Crystal; Symmetry; Case; Method; Strain-induced change in total energy [meV per atom]; Average in-plane normal stress (+ tensile, − compressive) [GPa]
WMo7; P2/m; -0.8% biaxial strain in the (100) plane; EAM (force field); 2.882; -3.697
wurtzite CdS; -; (0001)-plane biaxial strain: -1.6%; Stillinger-Weber (force field); 5.644; -2.330